Simulation summary

According to optB88-vdW//rev-vdW-DF2, the loss of one H atom from adsorbed Si₂H₆ to the Ru(101̄5) surface, leaving SiH₃SiH₂* and H*, at an oxygen precoverage of 8.9 atoms per nm² (slab area 1.35 × 10⁻¹⁴ cm² per cell) (remark: the same calculation in rev-vdW-DF2 missed its lab check on clean surfaces' barriers; the layer rearranges into a higher form than its reference, and a lower one may exist; an adsorbate has partly split; an adsorbed state may be short-lived; the search may have missed a lower arrangement of the layer; the barrier may be too low, as DFT didn't follow the whole path) has an E_a of the reverse step, with the products adsorbed apart as the reference of 0.99 eV. At the RPBE//rev-vdW-DF2 level, HCOOH* → HCO* + OH* on iridium(211) with a preadsorbed acac layer of 1.6 acac per nm² (1.82 nm² cell, acac: acetylacetonate) (remark: the layer has a lower arrangement that the search missed; counts from the reactant's rearranged layer; the top may be too high, as its layer is in a higher form than the reactant's; the search may have missed a lower arrangement of the layer) shows an E_a of the reverse step, with the products adsorbed apart as the reference of 1.65 eV.